DFT results

baddeleyite (ZrO2), strontium dopant on a zirconium site adjacent to a fluorine dopant on an oxygen site, charge 0, spin 1/2, on the O site with 3 Zr at a mean 2.09 Å, about C1 symmetry, nucleus: Zr with 7 O at 2.04 to 2.31 Å, 3.94 Å from the atom with the most spin
functional: HSE06
remark: this charge is never the stable one; the isotropic part lacks core polarization
⁹¹Zr anisotropic hyperfine coupling constant b (A∥ = a + 2b): -3.86 MHz

monoclinic HfO2 (space group P2_1/c), zirconium dopant on a hafnium site adjacent to a silicon dopant on a hafnium site, charge +1, spin 1/2, about C1 symmetry, nucleus: Zr with 7 O at 2.01 to 2.52 Å, part of the defect, 4.1 Å from the atom with the most spin
functional: PBEsol on HSE06 geometries
remark: the isotropic part lacks core polarization
⁹¹Zr anisotropic hyperfine coupling constant b (A∥ = a + 2b): -0.69 MHz

HfZrO4 (space group Pc), yttrium dopant on a hafnium site adjacent to a tungsten dopant on a hafnium site, polar orthorhombic phase, Hf and Zr in alternate (001) planes, charge -1, spin 1, about C1 symmetry, nucleus: Zr with 7 O at 2.05 to 2.24 Å, 3.43 Å from the atom with the most spin
functional: DD-PBE0 on HSE06 geometries
remark: hardly checked against measurements for such a metal; the isotropic part lacks core polarization
⁹¹Zr anisotropic hyperfine coupling constant b (A∥ = a + 2b): -0.41 MHz

ZrSiO4 (space group I41/amd), P on Si's site, charge 0, spin 1/2, about Cs symmetry, nucleus: Zr with 8 O at 2.19 to 2.33 Å, with the most spin
functional: HSE06
remark: hardly checked against measurements for such a metal; this charge is never the stable one; the orbital term is left out, and may be large; the isotropic part lacks core polarization
⁹¹Zr anisotropic hyperfine coupling constant b (A∥ = a + 2b): 27.3 MHz

quartz (SiO2) (space group P3_221), zirconium dopant on a silicon site adjacent to an arsenic dopant on a silicon site, charge 0, spin 1/2, about C1 symmetry, nucleus: Zr with 5 O at 1.92 to 2.84 Å, part of the defect, 3.25 Å from the atom with the most spin
functional: PBEsol on HSE06 geometries
remark: this charge is never the stable one; the isotropic part lacks core polarization
⁹¹Zr anisotropic hyperfine coupling constant b (A∥ = a + 2b): -0.28 MHz

α-Al2O3 (space group R-3c), zirconium dopant on an aluminum site adjacent to a lanthanum dopant on an aluminum site, charge -1, spin 1, about C1 symmetry, nucleus: Zr with 6 O at 2.08 to 2.24 Å, part of the defect and with the most spin
functional: PBEsol on HSE06 geometries
remark: hardly checked against measurements for such a metal; the orbital term is left out, and may be large; the isotropic part lacks core polarization
⁹¹Zr anisotropic hyperfine coupling constant b (A∥ = a + 2b): -13.0 MHz